*HCO → *CO + *H on the Ni/Si-terminated NiSi(111) facet / harmonic transition-state theory on RPBE//rev-vdW-DF2 (remark: a much lower path may exist) / log10 kf(200 °C) in s⁻¹: 2.2 / log10 kf(300 °C) in s⁻¹: 4.4 / log10 kf(400 °C) in s⁻¹: 5.9 / log10 of the reverse rate constant in s⁻¹ at 300 °C, per site at unit coverages: 4.4
AlH(CH₃)₂* dissociation to Al(CH₃)₂* and H* on the Al/Ni-terminated NiAl(110) surface at a preadsorbed CO coverage of 8.5 nm⁻², slab area 0.94 × 10⁻¹⁴ cm² per cell / RPBE//rev-vdW-DF2 (remark: the reactant is unbound in this method, so this means little) / forward barrier Ea,fwd, referenced to the adsorbed reactant: 0.26 eV
elementary step *MoCl₄ + *BH₂ → *MoCl₃ + *BH₂Cl on the Mo(110) surface / harmonic transition-state theory on optB88-vdW//rev-vdW-DF2 (remark: the same calculation in rev-vdW-DF2 missed its lab check on barriers; only an estimate, as no saddle converged) / common logarithm of the rate constant of the forward reaction in s⁻¹ per site, at 200 °C and unit coverages: -0.1 / common logarithm of the rate constant of the forward reaction in s⁻¹ per site, at 300 °C and unit coverages: 2.2 / common logarithm of the rate constant of the forward reaction in s⁻¹ per site, at 400 °C and unit coverages: 3.8 / log10 of the reverse rate constant in s⁻¹ at 300 °C, per site at unit coverages: 13.1
gas-phase ion-pair formation e⁻ + Cu(dmap) → Cu⁻ + dmap⁺ (rearranged) + e⁻, dmap: 1-dimethylamino-2-propoxo / ωB97M-V//ωB97X-D3(BJ) (remark: not checked against measurements) / thermodynamic threshold (T = 0 K): 6.80 eV
CHC_ads on platinum (111) / rev-vdW-DF2 / minimum adsorbate–surface C–Pt distance: 1.89 Å / adsorbate C–C bond length: 1.34 Å / C-H bond length of the adsorbed species: 1.09 Å
C₂H₅* -> CH₃CH* + H* on PtSi(011) with Si termination, in the b < a < c setting / harmonic transition-state theory on optB88-vdW//rev-vdW-DF2 (remark: the same calculation in rev-vdW-DF2 missed its lab check on barriers) / log10 kf(200 °C) in s⁻¹: -5.8 / log10 kf(300 °C) in s⁻¹: -2.5 / log10 kf(400 °C) in s⁻¹: -0.2 / log10 of the reverse rate constant in s⁻¹ at 300 °C, per site at unit coverages: 4.3
fluorinated monoclinic ZrO2(-111), with 18.0 F per nm², reaction Zr* + 4 F* + 4 Zn(C2H5)2(g) → Zr vacancy + Zr(C2H5)4(g) + 4 ZnF(C2H5)(g) at a top Zr atom (originally bonded to already come out onto the surface, 6.4 Å from its site, and has 6 F), in a rebuilt form of the surface, 1.33 nm² cell / ωB97M-V//r2SCAN+rVV10 (remark: r2SCAN+rVV10 missed its lab check on which materials etch; the surface has many rebuilt forms, and lower ones may exist; the surface is metastable, as it has a lower form) / net reaction energy per atom removed: 7.68 eV
gas-phase reaction Co(acac)(C4H6) → Co(C4H6) + acac, C4H6: butadiene, acac: acetylacetonato / PBE0-D3(BJ) (remark: not checked against measurements; a ground state's spin is unsure) / DH_298 (bond dissociation enthalpy): 414.7 kJ mol⁻¹ / ΔS of reaction at T = 298 K and p = 1 bar: 205 J/(mol K)
niobium chloride (Nb₃Cl₇) in Cmce, orthorhombic / rev-vdW-DF2 (remark: not checked against measurements) / formation free energy at 200 °C including harmonic vibrational contributions, with solid Nb and Cl₂ gas at 1 bar as reference states: -1.142 eV per atom / formation free energy at 300 °C including harmonic vibrational contributions, with solid Nb and Cl₂ gas at 1 bar as reference states: -1.083 eV per atom / formation free energy at 400 °C including harmonic vibrational contributions, with solid Nb and Cl₂ gas at 1 bar as reference states: -1.024 eV per atom
bare monoclinic HfO2(-111), surface Hf atom (bonded to 6 O, and to N of the adsorbate; 0.8 Å below the adsorbate-free surface's top heavy atom) beside intact adsorbed SiMe2(NMe2)2, coverage 0.76 per nm² / r2SCAN on r2SCAN+rVV10 geometries (remark: at best metastable, as a reacted form is lower) / ground-state q_Bader(Hf): 2.63 e / final-state Bader charge of Hf, including the core-hole charge: 2.76 e
transition state of the gas-phase reaction Ru(EtCp)(dmpd) + C6H5OH → Ru(OC6H5)(dmpd) + EtCpH, singlet path; second reactant: a molecular model of a phenolic hydroxyl; surface modeled: an oxidised carbon mask, or a resist; EtCpH: 1-ethylcyclopentadiene, dmpd: 2,4-dimethylpentadienyl / ωB97X-D3(BJ) / length of the developing hydrogen–carbon bond: 1.29 Å / Mayer bond order of the developing hydrogen–carbon bond: 0.58
a (001) superlattice of anatase TiO2 and GeO2, 1 and 1 cation planes in turn, stress-free, space group I-4m2 / r2SCAN+rVV10 (remark: not checked against measurements) / avg. bond distance for Ge: 1.889 Å / shortest Ge bond length: 1.887 Å / ECoN(Ge): 6 / maximum deviation of germanium from its ideal crystallographic position: 0.00 Å / avg. bond distance for Ti: 1.942 Å / shortest Ti bond length: 1.918 Å
reaction Rh(hfac)* → Rh* + hfac* on Rh(211), hfac: hexafluoroacetylacetonate / r2SCAN+rVV10//rev-vdW-DF2 (remark: this method puts whole depositions too far uphill; the slab's lower magnetic state isn't used) / ΔE of reaction with adsorbates at infinite separation: -0.07 eV
an adatom of Ti on free-standing monolayer antimonene (buckled honeycomb) / HSE06 (remark: such sites, shapes and spins missed their lab check) / net spin magnetic moment (q = -1): 1 μ_B / shortest Ti–Sb bond length, charge state -1: 2.61 Å / q_Bader(Ti), charge state -1: 1.22 e
single adatom of Ru on Cu(111) with one quarter of its top-layer sites taken by Sn / transition-state theory on PBEsol with r2SCAN+rVV10's prefactor (remark: not checked against measurements; functionals disagree on its spin; the added element's arrangement is assumed) / adatom hop rate per path along the easy diffusion direction at 25 °C: 1100 s⁻¹ / adatom hop rate per path along the easy diffusion direction at 100 °C: 82000 s⁻¹ / adatom hop rate per path along the easy diffusion direction at 250 °C: 1.1e+07 s⁻¹ / adatom hop rate per path along the easy diffusion direction at 400 °C: 1.7e+08 s⁻¹
clean tungsten (110) surface, p-toluidine adsorbed, 1.13 nm² of surface per supercell / rev-vdW-DF2//r2SCAN+rVV10 (remark: this method missed its lab check on desorption) / molecular E_ads, negative for exothermic adsorption: -3.29 eV